When hexagonal HfZrCTe (space group P-6m2) is calculated with LDA, the DOS near EF (about ±0.2 eV) is 0.219 states/eV per atom. We ran r²SCAN on hexagonal SrAl2P2 (space group P6_3/mmc) and found that its formation enthalpy is -0.9 eV atom⁻¹. When cubic ScAuGe (space group F-43m) (+0.8% uniaxial strain along [111]) is calculated with PET-OMAD-S (machine-learned potential), the elastic strain energy is 0.541 meV atom⁻¹ and the uniaxial stress (+ tensile, − compressive) is 1.120 GPa. We ran r²SCAN on tetragonal CdAlInS4 (space group I-4) and found that its hole effective mass (harmonic mean over directions) is 0.785 m_e, its highest Γ-point phonon frequency of the simulation cell is 442.9 cm⁻¹ and its ΔH_mix relative to CdIn2S4 (I4/m) and CdAl2S4 (I4/m) is 4.116 meV atom⁻¹. When TaNi2Cu (space group I-4m2) is calculated with HSE12s, the computed band gap is 0.0 eV. We ran rigid-ion Morse (force field) on Sr3SiO5 (space group P-43m) (remark: without LO-TO splitting) and found that its maximum zone-center phonon frequency (no LO-TO splitting) is 903 cm⁻¹. When Li3NbO4 (space group I4/mmm) (-1.5% biaxial strain in the (110) plane) is calculated with PBEsol (remark: without LO-TO splitting), the maximum zone-center phonon frequency (no LO-TO splitting) is 689 cm⁻¹. When monoclinic ordered NaInSe1.5Te0.5 (space group C2) is calculated with r2SCAN+D3(BJ)-ATM, the lowest zone-center optical phonon frequency (negative if imaginary) is 45.77 cm⁻¹, the average high-frequency dielectric constant is 5.133 and the static refractive index n(0) averaged over directions is 2.266. We ran HSE12 on monoclinic Zn2PbSiN4 (space group Pm) and found that its computed band gap is 0.7 eV. We ran PET-OMat-S (machine-learned potential) on hexagonal SrRuZn (space group P-6m2) and found that its bulk modulus K is 57 GPa. We ran HSEsol on Hg2Ge2P3Bi (space group C2) and found that its computed band gap is 0.2 eV. When Si2N2O (space group Cc) is calculated with r2SCAN+D3(BJ)-ATM, the highest Γ-point phonon frequency of the simulation cell is 1016 cm⁻¹. When chalcopyrite magnesium silicon arsenide (space group I-42d) is calculated with r²SCAN, the single-crystal elastic constant C44 is 47.81 GPa, the ν (Hill average) is 0.289, the longitudinal sound velocity vl (polycrystalline) is 5.529 km/s, the transverse sound velocity vt of the polycrystalline aggregate is 3.013 km/s and the Debye temperature from elastic wave velocities is 349.9 K. We ran LDA on trigonal SrMg5P4 (space group P-3m1) and found that its hole effective mass (harmonic mean over directions) is 0.306 m_e. We ran PBEsol on orthorhombic ordered TiMo0.5W0.5Ge2Si2 (space group C222) (remark: without LO-TO splitting) and found that its maximum zone-center phonon frequency (no LO-TO splitting) is 395 cm⁻¹. When Sr3NBi (space group Pm-3m) is calculated with PBEsol, the modulus of rigidity (Hill average) is 39.89 GPa, the polycrystalline Young's modulus (Hill) is 93.64 GPa, the single-crystal elastic constant C11 is 104.2 GPa, the single-crystal elastic constant C12 is 19.69 GPa, the single-crystal elastic constant C44 is 38.39 GPa and the ν (Hill average) is 0.174. When tetragonal Ir2PtNi (space group I-4m2) (+1.5% biaxial strain in the (001) plane) is calculated with r²SCAN, the lowest zone-center optical phonon frequency (negative if imaginary) is 136.3 cm⁻¹. When tetragonal Sc2CuAl (space group P4/mmm) is calculated with HSE06, the average volume per atom is 19 Å³ per atom. We ran LDA on orthorhombic IrCu2Al4 (space group Cmmm) and found that its Debye temperature from elastic wave velocities is 490.8 K. When orthorhombic Sc6InN7 (space group Immm) is calculated with MACE-MPA-0 (machine-learned potential), the modulus of rigidity (Hill average) is 142.9 GPa, the polycrystalline Young's modulus (Hill) is 340.9 GPa, the ν (Hill average) is 0.193, the longitudinal sound velocity vl (polycrystalline) is 8.754 km/s, the transverse sound velocity vt of the polycrystalline aggregate is 5.400 km/s and the Debye temperature from elastic wave velocities is 781.6 K. We ran r2SCAN+D3(BJ) on trigonal Li2H6PtO6 (space group P-3) (-1.5% biaxial strain in the (0001) plane) and found that its lowest zone-center optical phonon frequency (negative if imaginary) is 186.0 cm⁻¹. We ran r²SCAN on hexagonal Hf6PtAl2 (space group P-62m) (-1% biaxial strain in the (11-20) plane) (remark: without LO-TO splitting) and found that its maximum zone-center phonon frequency (no LO-TO splitting) is 326 cm⁻¹. We ran HSE06 on tetragonal TiNbMoSi5 (space group P4/mmm) (remark: without LO-TO splitting) and found that its maximum zone-center phonon frequency (no LO-TO splitting) is 363 cm⁻¹. When Gd3ScO (space group Pm-3m) (-1.2% biaxial strain in the (001) plane) is calculated with rMS-RPBEl (remark: not the ground state), the DOS near EF (about ±0.2 eV) is 0.890 states/eV per atom, the spin polarisation in the vicinity of the Fermi level is -24.70 % and the largest local magnetic moment (spin contribution) is 6.988 μ_B.